ZrMoP (Pnma)
functional: r2SCAN
⟨ε<sub>2</sub>^inter⟩ (800–2500 nm): 42

Y<sub>2</sub>SiTe (R-3m)
functional: r²SCAN+rVV10
⟨ε<sub>2</sub>^inter⟩ (800–2500 nm): 13

Pt<sub>2</sub>CuAu (C2/m)
functional: r2SCAN
⟨ε<sub>2</sub>^inter⟩ (800–2500 nm): 39

VRhIrPt (Pmmm)
functional: r2SCAN
⟨ε<sub>2</sub>^inter⟩ (800–2500 nm): 48

Pd<sub>6</sub>Ga<sub>2</sub>P (P-62m)
functional: r2SCAN
⟨ε<sub>2</sub>^inter⟩ (800–2500 nm): 25

Ac2H5 (I41/amd)
functional: r2SCAN
⟨ε<sub>2</sub>^inter⟩ (800–2500 nm): 3.2

CsAu3Ga2 (Pnma)
functional: r2SCAN
⟨ε<sub>2</sub>^inter⟩ (800–2500 nm): 37

YPd<sub>2</sub>B<sub>2</sub>C (I4/mmm)
functional: r2SCAN
⟨ε<sub>2</sub>^inter⟩ (800–2500 nm): 15

WPt9Cu2 (P4/mmm)
functional: r2SCAN
⟨ε<sub>2</sub>^inter⟩ (800–2500 nm): 67

Hf<sub>2</sub>TaSi<sub>2</sub> (P4/mbm)
functional: r2SCAN
⟨ε<sub>2</sub>^inter⟩ (800–2500 nm): 31

Ba<sub>3</sub>Pd<sub>2</sub>Bi<sub>4</sub> (C2/m)
functional: r²SCAN+rVV10
⟨ε<sub>2</sub>^inter⟩ (800–2500 nm): 21

TiPt<sub>3</sub>Al (C2/c)
functional: r2SCAN
⟨ε<sub>2</sub>^inter⟩ (800–2500 nm): 33